Calculations on an O atom (bonded to 1 In, 1 Ga and 1 Zn; 3.48 Å from the defect) at an O vacancy holding one H (charge +1; as H on metal; the missing O was bonded to 1 Ga and 2 Zn; nearest metals Ga at 1.8 Å, Zn at 2.1 Å, Zn at 2.8 Å, In at 3.1 Å and Ga at 3.7 Å) in amorphous InGaZnO4 of low density (4.75 g/cm³) with r2SCAN (remark: not checked against measurements; a learned potential made the glass; without the cell's charged background, about 0.2 eV higher per unit of positive charge; with the core hole its sign may differ) yield an initial-state O 1s binding-energy shift (relative to its element's mean in the defect-free film) of -0.33 eV and an initial-state O 1s binding-energy shift (relative to the same atom without the defect) of 0.16 eV. With LDA, we obtain for dual cation-doped m-ZrO<sub>2</sub> (P21/c) with Y on 6.25% and Ce on 3.12% of cation sites and charge-compensating vacancies on 1.56% of O sites (stress-free, one quasi-random Zr29Y2CeO63 cell) (remark: not checked against measurements) a theoretical band gap (counting any defect levels) of 1.90 eV. With transition-state theory on rev-vdW-DF2//r²SCAN+rVV10, we obtain for the reaction AlMe2(OiPr) → AlMe(OiPr)* + Me* (AlMe2(OiPr) = isopropoxodimethylaluminium) at a full inhibitor layer of butanethiol (bound by BuSH → C4H9S* + ½ H2; 5.7 per nm²) on pristine Ru(0001) (1.57 nm² cell, gas at 10 Pa) (remark: not checked against measurements; an unconfirmed saddle; the inhibitors move aside, over an unknown barrier; with estimated vibrations) a log10 of the rate constant of the reaction from the adsorbed state in s⁻¹ (250 °C) of -13.2. With ωB97M-V/SMD//B3LYP-D4 with 12 explicit outer waters, we obtain for aqueous [Cu(HO2)(H2O)4]⁺ (square pyramidal, doublet, ligand bound by 1 O, protonated at O; ligand, in any protonation state: peroxide) a total intrinsic atomic orbital charge on the outer waters of 0.37 e.